Computed values

adsorbed Al(CH3) on the (100) surface of rhodium, 1.16 nm² cell
functional: r2SCAN+rVV10//rev-vdW-DF2
remark: not checked against measurements
mean formation energy per adsorbate at 0.9 per nm², against Al(s), CH4(g) and H2(g): -1.86 eV
mean formation energy per adsorbate at 6.9 per nm², against Al(s), CH4(g) and H2(g): -2.07 eV
mean formation energy per adsorbate at 8.6 per nm², against Al(s), CH4(g) and H2(g): -1.92 eV
mean formation energy per adsorbate at 10.3 per nm², against Al(s), CH4(g) and H2(g): -1.68 eV

HF-mediated cleavage, with HCl, of the Si–O bond in the SiO_xN_y cluster Si(NH2)(OH)2–OSiH3 in aqueous solution, 3 further explicit waters, etchant at 1 mol/L, its parts already together, associative path
functional: PBE0-D3(BJ)/SMD//B3LYP-D4
remark: this method missed its lab check; probably overstates the barrier, as another protonated group would leave first
effective activation Gibbs energy at 25 °C (maximum rise above the lowest preceding minimum, reactants included): 43.9 kJ mol⁻¹
lg(k/s⁻¹) per bond from Eyring theory at 25 °C and c(preassociated etchant) = 1 mol/L: 5.1

breaking of the Si-O bond in a cluster model of SiO2, SiF3-OSi(OH)3, on reaction with OH⁻ in the aqueous phase, 4 further explicit waters, etchant at 1 mol/L, associative path
functional: ωB97M-V/SMD//B3LYP-D4
remark: this method missed its lab check
effective activation Gibbs energy at 25 °C (maximum rise above the lowest preceding minimum, reactants included): 65.9 kJ mol⁻¹
log10 of the pseudo-first-order Eyring rate constant per bond in s⁻¹ at 25 °C and 1 mol/L etchant: 1.3

zinc-blende gallium(III) phosphide (F-43m), Sr_Ga
functional: HSE06
remark: not checked against measurements
acceptor ionization energy (-1/0): 0.70 eV
(-1/0) charge transition level below the CBM: 1.56 eV

aqueous cleavage of the Ge-O bond of Ge(OH)3-OSiH3 (a cluster model of SiGe's oxide) by oxalic acid, 3 further explicit waters, etchant at 1 mol/L, associative path
functional: ωB97M-V/SMD//B3LYP-D4
remark: this method missed its lab check
Int3 adduct free energy vs. free reactants (25 °C): -1.8 kJ mol⁻¹
free energy of the adduct INT4 relative to the isolated reactants at 25 °C: 6.6 kJ mol⁻¹
relative Gibbs energy of TS5 (H transfer, 25 °C, separated reactants = 0): 19.2 kJ mol⁻¹
free energy of intermediate 5 (adduct) at 25 °C with respect to the separated reactants: 17.7 kJ mol⁻¹
free energy of the sixth intermediate, an adduct, with respect to the isolated reactants at 25 °C: 33.9 kJ mol⁻¹
ΔG of the seventh saddle point relative to separated reactants, breaking of the Ge-O bond, 25 °C: 35.1 kJ mol⁻¹

Ce-doped polar orthorhombic HfO2 (Pca2₁) with Ce on 12.5% of cation sites, (111) film at +2% biaxial strain, one quasi-random Hf28Ce4O64 cell, uniform polarization reversal with oxygen crossing the cation planes, through Pbcm
functional: r2SCAN+rVV10
mean anion displacement relative to the cations: 0.793 Å
path-averaged dynamical charge of the anion: -2.05 e

alpha-quartz SiO2 (P3221), vacancy of Si next to interstitial H, net spin 1 μB at charge 0 and 0 μB at charge -1, in a metastable form at charge 0 and -1
functional: HISS
remark: this method missed its lab check
acceptor ionization energy (-1/0): 3.64 eV
(-1/0) charge transition level below the CBM: 5.33 eV

vanadium mononitride (VN) (P-6m2), Zn diffusing interstitially
functional: optB86b-vdW on r2SCAN geometries
remark: not checked against measurements
activation energy for migration in three dimensions: 2.35 eV
transition-state solution energy of Zn, highest saddle, vs. elemental bulk Zn: 12.08 eV

gaseous GaMe(SH), name: methyl(sulfanyl)gallium
functional: binary-encounter-Bethe (BEB) theory on G0W0 levels//ωB97X-D3(BJ)
remark: not checked against measurements
electron-impact TICS at 50 eV: 10.9 Å²
electron-impact TICS at 70 eV: 11.1 Å²
electron-impact TICS at 100 eV: 10.5 Å²
electron-impact TICS at 200 eV: 8.22 Å²
electron-impact TICS at 500 eV: 4.91 Å²
electron-impact TICS at 1000 eV: 3.05 Å²

non-crystalline In–Ga–Zn oxide with [In]:[Ga]:[Zn] = 2:3:1, O atom (bonded to 2 In and 1 Ga; 3.28 Å from the defect) at interstitial H (charge +1; as a hydroxyl; nearest metals Ga at 2.5 Å, In at 2.6 Å, Ga at 2.7 Å, In at 2.9 Å and Ga at 2.9 Å)
functional: LAK on r2SCAN geometries
remark: such values missed their lab check; a learned potential made the glass
¹⁷O QCC (C_Q): 5.14 MHz

an extra Sb atom in organosilicate glass (SiCOH) with one methyl group to three Si, charge -1, Fermi level at mid-gap, mean over cells' lowest sites
functional: r2SCAN
remark: not checked against measurements; the glass is a bond-switching model
dissolution energy relative to bulk Sb: 3.74 eV
dissolution energy with respect to a free Sb atom: 1.20 eV

otherwise H-saturated 3C-SiC(001)-2×1 slab, reaction B(CH3)3(g) → B(CH3)2* + CH3* (dissociative adsorption) at the two atoms of one dimer (bare Si and bare Si), 1.52 nm² cell
functional: r2SCAN+rVV10
ZPE contribution to the surface reaction barrier E_a, referenced to the adsorbed reactant: -0.01 eV
ZPE(TS) − ZPE(separated reactants): -0.02 eV
zero-point correction to E_ads before reaction: -0.02 eV
ΔZPE of reaction (separated reactants → product): 0.05 eV

non-crystalline In–Ga–Zn oxide with [In]:[Ga]:[Zn] = 1:3:6, Zn atom (neighbours O at 1.83 and 1.87 Å; nearest metal Ga at 2.62 Å; 2.04 Å from the defect) at an O vacancy holding one H (charge 0; as H on metal; the missing O was bonded to 2 Ga and 2 Zn; nearest metals Zn at 2.0 Å, Zn at 2.1 Å, Ga at 2.1 Å, Ga at 2.3 Å and Zn at 3.1 Å)
functional: r2SCAN
remark: not checked against measurements; a learned potential made the glass; the isotropic part lacks core polarization; this form is never the stable one in HSE06
isotropic value of the ⁶⁷Zn hyperfine A tensor: 165 MHz
zinc-67 principal hyperfine parameter A of smallest magnitude: 148 MHz
⁶⁷Zn hyperfine principal value (intermediate in magnitude): 159 MHz
largest-magnitude principal value of the ⁶⁷Zn hyperfine tensor: 187 MHz

Zn interstitial in a-Mo2C, relaxed from the largest voids, mean over sites
functional: r2SCAN
remark: a learned potential made the glass
Q_B(Zn) at the TS of the lowest-E_a hop: -0.02 e
Bader volume of Zn at the saddle point of the lowest-barrier hop: 12.3 Å3
magnetic moment of Zn at the saddle point of the lowest-barrier hop: 0 μB
shortest interatomic distance to Zn at the saddle point of the minimum-barrier jump: 2.13 Å

fluorine-passivated wurtzite ZnO(10-10) with 11.9 fluorine atoms per nm², ligand transfer F* + Ga(NMe2)3 → NMe2* + GaF(NMe2)2, which hands NMe2 to a top Zn atom (originally bonded to 4 F and 1 O), 1.34 nm² cell
functional: HSE06-D3(BJ)//r2SCAN+rVV10
remark: not checked against measurements; its electronic state is in doubt; the surface is metastable, as it has a lower form
energy of the most strongly bound state found relative to the separated reactants: -2.39 eV
ΔE (most strongly bound state found → separated products): 1.69 eV

diffusion of the pair of substitutional Cl and a vacancy on Cu sites along the (112)[1-10] symmetric tilt grain boundary in θ-CuAl2
functional: r2SCAN
remark: not checked against measurements; the defect's lowest form includes an antisite, and might come apart
ΔE_seg (reference: same defect in bulk CuAl2, negative = segregation favored): -1.32 eV

atomic H adsorbed on Al/Co-terminated CoAl(110) precovered with 6.6 Al(CH3) per nm², 0.91 nm² cell
functional: rev-vdW-DF2
remark: this method missed its lab check on clean surfaces
formation energy w.r.t. H2 gas: -0.47 eV
change in adsorbate binding energy from the clean surface (positive = weakened, negative = strengthened): 0.27 eV

amorphous InGaZnO4 quenched at 270 K/ps, O atom (bonded to 1 In, 1 Ga and 1 Zn; 2.97 Å from the defect) at an O vacancy holding one H (charge -1; as H on metal; the missing O was bonded to 1 In, 1 Ga and 2 Zn; nearest metals Ga at 1.7 Å, Zn at 1.9 Å, In at 2.1 Å, Zn at 2.2 Å and Zn at 3.4 Å)
functional: r2SCAN
remark: not checked against measurements; a learned potential made the glass; metals trap two of the electrons, and in HSE06 such forms are almost never as stable as charge +1; without the cell's charged background, about 0.2 eV higher per unit of positive charge; with the core hole its sign may differ
initial-state O 1s core-level binding energy shift relative to the O average in the defect-free film: -0.02 eV
initial-state chemical shift of the O 1s XPS binding energy from the same atom's defect-free value: -0.25 eV

wurtzite gallium(III) nitride, O_N-Li_Ga, charge +1, spin 1, about C1 symmetry, nucleus: O with 1 Li at 1.91 Å and 3 Ga at 1.95 to 1.98 Å, part of the defect, 3.45 Å from the atom with the most spin
functional: r2SCAN on HSE06 geometries
remark: in a test radical the isotropic part was over 25% off the all-electron value
isotropic ¹⁷O HFCC: -0.21 MHz
anisotropic part b of the ¹⁷O hyperfine interaction (A∥ = a_iso + 2b): -0.45 MHz

a 2-atom Nb cluster on θ-TaN(0001), with a full layer of NH in the places of the next N
functional: PBEsol
remark: an idealized termination; the same calculation in r2SCAN+rVV10 missed its lab check; reactions weren't searched for, so a lower one may exist
energy of the surface-bond-breaking configuration relative to the lowest-energy intact configuration: -3.94 eV

tetragonal (P42/nmc) Hf0.5Zr0.5O2 with Mg on 6.25% of the cation sites and compensating vacancies on 3.12% of the O sites, clamped to the polar phase's (001) plane at +2% biaxial strain, in its own lowest orientation, one quasi-random Hf15Zr15Mg2O62 cell
functional: HSE06 on r2SCAN+rVV10 geometries
remark: the same calculation in r2SCAN+rVV10 missed its lab check; the tetragonal cell is distorted, and is tetragonal only on average
total energy relative to the ferroelectric orthorhombic (Pca2_1) film: 15.3 meV per formula unit

F-covered monoclinic HfO2(-111), 18.3 F atoms/nm², ligand transfer F* + SiBr4 → Br* + SiFBr3, which hands Br to a top Hf atom (originally bonded to 5 F and 3 O), 1.31 nm² cell
functional: transition-state theory on rev-vdW-DF2//r2SCAN+rVV10
remark: r2SCAN+rVV10 missed its lab check on barriers; a higher saddle may lie on the way; a lower path may exist; the products lie above the transition state; the starting site has a lower form; the surface is metastable, as it has a lower form
log10 of the reaction rate per free site (s⁻¹) from the gas at 1 Torr and 150 °C: -10.9
log10 of the reaction rate per free site (s⁻¹) from the gas at 1 Torr and 250 °C: -8.8
log10 of the reaction rate per free site (s⁻¹) from the gas at 1 Torr and 350 °C: -7.3
log10 of the kinetic constant in s⁻¹ for the adsorbed molecule passing over the barrier at 150 °C: -2.8
log10 of the kinetic constant in s⁻¹ for the adsorbed molecule passing over the barrier at 250 °C: 0.0
log10 of the kinetic constant in s⁻¹ for the adsorbed molecule passing over the barrier at 350 °C: 1.9

Si monomer on Pd(100)
functional: RPBE
remark: not checked against measurements; the program warned about an electronic state; the slab's magnetism may be an artefact
ΔE_ads from the free atom (negative = exothermic): -6.470 eV

lone lead adatom on otherwise adsorbate-free β-Mo2N(001)
functional: rev-vdW-DF2
remark: the same calculation in r2SCAN+rVV10 missed its lab check on metal adatoms
ΔE_ads from the free atom (negative = exothermic): -3.897 eV

the reaction AlH(N(CH3)2)* → Al(N(CH3)2)* + H* on Al-terminated NiAl(100)
functional: rev-vdW-DF2
Al-H separation at the saddle point for the dissociating bond: 3.10 Å
magnitude of the TS imaginary frequency with the slab atoms held fixed: 381 1/cm
zero-point vibrational energy correction to the forward reaction barrier: -0.06 eV

elementary step CH3CH(CH3)OH* ⟶ CH3C(CH3)OH* + H* on a Ru(0001) surface precovered with 2,4-dimethylpentadienyl (C7H11) at 1.3 nm⁻², 1.59 nm² cell, dmpd: 2,4-dimethylpentadienyl
functional: RPBE//rev-vdW-DF2
remark: any barrier to entering the layer is left out
transition-state energy relative to the gas-phase reactant: 1.35 eV

amorphous Al3O3N network, reaction Al-O + HCl → Al-Cl + H-O of one molecule with one Al-O bond, at one 1.81 Å bond picked for a low transition state, with the attacked Al bonded to 4 O and 1 N, and the leaving O to 3 Al at angles of 102° and 130° to the bond
functional: PBE0-D3(BJ) on r2SCAN+rVV10 geometries
remark: the same calculation in r2SCAN+rVV10 missed its lab check on reaction energies; a learned potential made the glass; other bonds change too; the search is unsure in glasses with a metal; the molecule falls apart with no barrier; the attacked bond doesn't fully break
ΔE_r with respect to the isolated gas molecule and the empty glass host (exothermic if < 0): 0.85 eV

OH- and H-passivated Si(100)-2×1 (one of each per dimer, OH lining one side of the row and H the other), surface Si atom (bonded to H and 2 Si, and to Sn of the adsorbate; 1.6 Å below the adsorbate-free surface's top heavy atom) beside reacted SnCl4 (split into Cl3Sn (on Si) and Cl (on Si)), coverage 0.85 per nm²
functional: r2SCAN ΔSCF on r2SCAN+rVV10 geometries
remark: its lab check passed, but had no case like this; the surface is metastable, as it has a lower form; other products may be lower
binding energy E_b of the silicon 2p3/2 level with respect to the vacuum level of the surface without adsorbates (calibrated to one measured line): 104.18 eV
Si 2p3/2 CLS relative to the substrate component: 0.61 eV
initial-state contribution to the substrate-referenced silicon 2p3/2 binding-energy shift: 0.45 eV
final-state contribution to the Si 2p3/2 core-level shift relative to the substrate peak: 0.16 eV

Pt diffusion in bulk Ir
functional: RPBE
remark: the same calculation in r2SCAN missed its lab check
energy of substitutional Pt relative to the lowest-energy Pt configuration there: 0.00 eV
ΔE(Pt_Ir–V_Ir) vs. the lowest-energy Pt configuration there: 1.42 eV

amorphous form of Ga2O3, Ga atom (bonded to 4 O at 1.84 to 1.86 Å) (the higher in coupling of 2 such), defect-free, quenched sample 8
functional: LAK on r2SCAN geometries
remark: such values missed their lab check; a learned potential made the glass
gallium-71 quadrupolar coupling C_Q: 6.5 MHz

bare monoclinic ZrO2(-111), reaction ZnEt* → Zn* + Et* (further dissociation; following ZnEt2 → ZnEt* + Et*; the grafted Zn is bonded to one O of the surface), 1.33 nm² cell
functional: rev-vdW-DF2//r2SCAN+rVV10
remark: not checked against measurements
reaction energy (ΔE_rxn): 2.24 eV

niobium metal (Nb) (Im-3m), free-standing 1.17 nm thick (110) film, 5 atomic layers, with 6.4 N atoms/nm² adsorbed in an ordered layer on the top face, 300 K, current along [001]
functional: r2SCAN
remark: not checked against measurements; magnetic here, unlike the bulk, perhaps spuriously; functionals differ widely on its moments
G_ball/W: 18.3 G₀/nm
ballistic conductance per unit cross-sectional area: 1.21 ×10¹⁵ S/m²
bulk-normalized ballistic conductance per area: 0.635
CRTA conductivity divided by the bulk value at identical τ: 0.504
G↑/(G↑ + G↓) in the ballistic limit (↑ = majority spin): 52 %
ballistic conductance normalised by that of the bare film for the same transport direction: 0.739